RPBE//r²SCAN+rVV10 predicts that the etch step (*O)2SiF2 + HCl(g) + NH3(g) → (*O)SiClF2 + *OH + NH3(g) (HCl breaking the Si-O back bond, with NH3 as the proton's relay; once the site has reacted with 1 HF) on (101)-oriented α-cristobalite SiO2 with 4.9 single surface silanol groups per square nanometer (1.63 nm² supercell) (remark: r2SCAN+rVV10 missed its lab check on barriers; a higher saddle may lie on the way; a proton is already shared or passed in the adsorbed state; the saddle covers only a later part of the step) has an E(TS) − E(adsorbed reactants) of 1.42 eV.
HSE06-D3(BJ)//r²SCAN+rVV10 gives the reaction Si2H6(g) + Cl* → SiH3* + SiH3Cl(g) (exchange with a surface group; the two bonds swap partners) at a surface Ge atom on (2×1) phase of Cl-covered Ge(001) (surface cell area 2.56 nm²) (remark: not checked against measurements) a surface reaction barrier from the adsorbed reactant, E_act of 1.92 eV, a transition-state energy relative to the separated reactants of 1.62 eV, a reverse barrier height with respect to the products in their adsorbed state of 2.59 eV and an effective energy barrier including the desorption step (largest climb from any state to any later state) of 1.92 eV.